Simulation summary

Q: What does r2SCAN+D4 give for S_{O} in lithium cuprate (C2/m, monoclinic) (1 of 12 replaced)?
A: The total spin magnetic moment of the cell is 6 Bohr magnetons and the largest local spin magnetic moment μ_spin is 0.643 Bohr magnetons.

Q: What does PBEsol+DMFT give for K_{Sr} in Sr₂TiRuO₆ (strontium titanium ruthenium oxide) (Fm3̄m, cubic) (1 of 8 replaced)?
A: The highest long-lived on-site d-electron moment in the paramagnetic (PM) phase is 1.681 Bohr magnetons and the maximum short-time (τ = 0) d-shell moment is 2.115 Bohr magnetons.

Q: What does r2SCAN+SOC give for the (100) surface of Hf-Pt-Pd compound HfPt₃Pd₄ (Immm, orthorhombic) (film 9.8 angstroms in thickness) (remark: doubtful: it includes the strain energy of another functional's geometry)?
A: The surface energy is 2.0 J/m2.

Q: What does HSE06 give for a neutral Se vacancy (site 4 of 4) in ZnIn3AsSe4 (P1) (36-atom cell)?
A: The average outward relaxation of the first-neighbor shell around the defect is -0.077 Å and the displacement d_max of the most displaced host atom is 0.651 Å.

Task: estimate the HSE06 result for Ga substituting for Si (next to 2 Si) in Y3Si4 (Cmcm) (1 in 16).
Answer: near-Fermi-level density of states (DOS, window half-width ≈ 0.4 eV) 0.320 states/eV per atom

Task: estimate the r2SCAN+rVV10 result for Ru₃Al₂Si (ruthenium aluminum silicide) (P2/m, monoclinic).
Answer: near-Fermi-level density of states (DOS, window half-width ≈ 0.4 eV) 0.533 states/eV per atom

Q: What does OFR2 give for the (110) surface of Nb-Rh-Al compound NbRhAl₂ (P4/mmm, tetragonal) (film 10.4 angstroms in thickness)?
A: The workfunction is 4.4 eV.

Task: estimate the vdW-DF2 result for the (112̄0) surface of Y-Ni-Cu-Ga compound YNi₂CuGa₄ (R3̄m, rhombohedral) (film 8.1 angstroms in thickness) (remark: doubtful: it includes the strain energy of another functional's geometry).
Answer: surface energy 0.6 J/m2

Q: What does r2SCAN give for a (001) film of Rh4Pd (about 14 Å thick ({110} on the underlying cubic axes), with Pt for the outermost Rh)?
A: The workfunction is 5.4 eV.

Q: What does HSE06 give for As_{Te} (site 2 of 3) in Cd₃SeTe₂ (C222, orthorhombic) (25% As-doped)?
A: The calculated largest energy gap near the Fermi level is 1.024 eV and the calculated energy gap between occupied and unoccupied states is 0.000 eV.

Task: estimate the PBEsol result for the (100) surface of Fe3PtNi2 (Pmma) (3.6 Å film).
Answer: surface energy 2.6 J/m2

Task: estimate the PBEsol result for a slab model of the (100) surface of Y-In compound YIn₆ (about 10 Å thick, with gallium in place of the outermost indium).
Answer: workfunction 4.0 eV

Task: estimate the r2SCAN result for the Mg-Ag-Sn compound MgAgSn (I4/mmm, tetragonal).
Answer: unit-cell parameter a 3.264 Å and lattice parameter c 24.41 Å

Q: What does HSE06 give for In_{Ag} in Ba₂AgZn₄Ge₃ (barium silver zinc germanide) (P4̄m2, tetragonal) (1 of 4 replaced)?
A: The ΔE_sub is -0.4 eV.

Task: estimate the r2SCAN result for the (110) surface of Y₂ZrAs₃ (yttrium zirconium arsenide) (I4/mmm, tetragonal) (film 5.6 angstroms in thickness).
Answer: workfunction 3.4 eV

Q: What does PBEsol give for a neutral Hf-on-Cu antisite in HfNiCuIn (P-3m1) (32-atom cell, from the pure elements)?
A: The defect formation enthalpy ΔH_f is 2.1 eV.

Task: estimate the HSE06 result for neutral Vac_{S} (next to 1 Bi, 2 In and 1 Zn) in ZnBiInS₄ (zinc bismuth indium sulfide) (Imma, orthorhombic) (28 atoms per supercell, pure elements as reference) (remark: doubtful: it includes the strain energy of another functional's geometry).
Answer: defect formation enthalpy ΔH_f 1.8 eV

Q: What does LDA give for the (001) surface of TiCoP (titanium cobalt phosphide) (Pnma, orthorhombic) (film 6.8 angstroms in thickness)?
A: The workfunction is 3.9 eV.

Task: estimate the r2SCAN+D3(BJ) result for Hf3V2S10 (C2/m).
Answer: V/N 21 Å3/atom

Q: What does mBEEF give for Mn substituting for Ni in Ti2NiB2 (P4/mbm) (1 in 8) (remark: doubtful: it includes the strain energy of another functional's geometry)?
A: The ΔE_sub is 0.3 eV.

Q: What does r2SCAN+rVV10 give for the (112̄0) surface of Sc₃C (scandium carbide) (R3̄m, rhombohedral) (film 9.8 angstroms in thickness)?
A: The near-Fermi-level density of states (DOS, window half-width ≈ 0.2 eV) is 1.040 states/eV per atom.

Task: estimate the PET-OMAD-S (machine-learned potential) result for Se_{Te} (site 2 of 2) in Y₆As₂PTe₃ (P1̄, triclinic) (1 of 9 replaced).
Answer: ΔE_sub -0.7 eV

Q: What does SevenNet-l3i5 (machine-learned potential) give for Ba₂Mg₆Ge₃ (barium magnesium germanide) (P6̄2m, hexagonal)?
A: The polycrystalline shear modulus in the Voigt-Reuss-Hill approximation is 17.65 GPa, the VRH Young's modulus is 45.60 GPa, the C11 is 61.21 GPa, the C12 is 24.29 GPa, the C13 is 22.48 GPa and the C33 is 67.58 GPa.

Task: estimate the PBEsol result for Cu_{Ga} in Ba-Ga-Al compound Ba₂GaAl (R3m, rhombohedral) (1 of 7 replaced).
Answer: near-Fermi-level density of states (DOS, window half-width ≈ 0.4 eV) 0.994 states/eV per atom

Task: estimate the HSE06 result for Ga₂InAs₂Sb (Cm, monoclinic).
Answer: unit-cell parameter a 13.96 Å, lattice constant b 4.224 Å, lattice parameter c 5.987 Å, crystallographic density D_x 5.464 g/cm^3, mean nearest-neighbour (NN) spacing 2.522 Å and β (conventional cell) 115.1 deg

Task: estimate the HSE06 result for F substituting for O (site 3 of 4) in V2TiMoO8 (Cmm2) (1 in 16) (remark: doubtful: it includes the strain energy of another functional's geometry).
Answer: ΔE_sub -1.3 eV

Q: What does r2SCAN give for the (112̄0) surface of InHf₄C₂As (P6̄m2, hexagonal) (film 6.7 angstroms in thickness)?
A: The mean nearest-neighbour (NN) spacing is 2.336 Å, the film thickness (nucleus to nucleus) is 5.746 Å and the shortest interatomic distance is 2.140 Å.

Q: What does HSE06 give for C_{O} in ZrTi₂PdO (zirconium titanium palladium oxide) (I4/mcm, tetragonal) (1 of 6 replaced)?
A: The ΔE_sub is 3.2 eV.

Q: What does LDA give for Ge_{Al} (site 2 of 3) in aluminum sulfide (R3̄, rhombohedral) (1 of 16 replaced) (remark: doubtful)?
A: The total spin magnetic moment of the cell is 0.216 Bohr magnetons and the largest local spin magnetic moment μ_spin is 0.035 Bohr magnetons.

Q: What does PBEsol give for neutral Vac_{In} (site 3 of 3) in In₆AlSb₇ (indium aluminum antimonide) (I4̄m2, tetragonal) (periodic cell with 28 atoms)?
A: The calculated energy gap between occupied and unoccupied states is 0.000 eV.

Q: What does LAK give for neutral Mg_{Al} (site 3 of 6) in MgAl₁₀O₁₆ (magnesium aluminum oxide) (R3m, rhombohedral) (27 atoms per supercell, pure elements as reference)?
A: The defect formation enthalpy ΔH_f is 2.9 eV.

Task: estimate the r2SCAN result for the Zr-Ga-Co compound Zr₈GaCo₃ (P422, tetragonal).
Answer: V/N 19 Å3/atom